trigonal Te (space group P3121), interstitial Cr, with the pure elements as reservoirs | rev-vdW-DF2 with HSE06 band edges (remark: an unsure finite-size correction; a lower state may be missing; not checked against measurements) | energy of defect formation with the Fermi level at the gap centre: 1.06 eV | q minimizing the formation energy E_f(q) at EF = Eg/2 above the VBM: 1 e
Ta(CH3O)4 adsorbate on TaSi2(10-12), Si-terminated | RPBE//rev-vdW-DF2 (remark: the same calculation in rev-vdW-DF2 missed its lab check) | E_form using solid Ta and CH4, H2O and H2 gases as references: 2.00 eV
amorphous SiO2 surface bearing 4.1 OH groups per nm², tetrakis(tert-butoxo)hafnium adsorbed on a full inhibitor layer of trimethoxy(propyl)silane (bound by Si(nPr)(OMe)3 + H* → SiC5H13O2* + CH4O; 2.8 per nm²), less one molecule per cell,, 1.45 nm² supercell | r²SCAN+rVV10 (remark: not checked against measurements; crowded by its periodic images; one patch of a glass that a learned potential made; the slab has a lower form) | molecular E_ads, negative for exothermic adsorption: -1.01 eV
third transition state (TS3) on the pathway in which NH2O⁻ attacks Si(OH)F2-OSiH3 (a cluster representing SiO2) in water and cleaves its Si–O bond, 3 further explicit waters, etchant at 1 mol/L, associative path; at this point: Si-O breaks | ωB97M-V/SMD//B3LYP-D4 | Si-O Wiberg bond order (bond to the leaving group): 0.09 | IAO atomic charge at the Si centre: 1.92 e | leaving-oxygen IAO charge: -1.04 e
rhombohedral BaTiO3 (space group R3m), F on O's site | r2SCAN | Bader charge on F for defect charge state q = +1: -0.84 e
gaseous c-C4F6⁻, doublet, anion of: hexafluorocyclobutene | ωB97X-D3(BJ) | zero-point vibrational energy: 1.009 eV
SrTiO3 crystallized in a perovskite lattice, (110) film clamped to the lattice of CaRuO3, space group Imma, pseudocubic axes a ≤ b, single domain at 0 K and fixed strain | LDA (remark: the same calculation in r2SCAN+rVV10 missed its lab check; functionals disagree on whether it's polar; omits the quantum motion that keeps real SrTiO3 non-polar) | large-signal out-of-plane permittivity over ±1 MV/cm: 201 | out-of-plane ΔP at 1 MV/cm: 17.71 μC/cm2 | out-of-plane Wst at 1 MV/cm: 6.55 J/cm³
Cu2O(100) model of the Cu native oxide, with 5.6 bridging OH sites per nm², inhibitor layer of aniline (bound by aniline + OH* → C6H6N* + H2O), 1.43 nm² supercell | rev-vdW-DF2//r²SCAN+rVV10 (remark: r2SCAN+rVV10 missed its lab check on layers' densities and losses) | incremental reaction energy per molecule from 4.2 to 4.9 molecules per nm²: 0.31 eV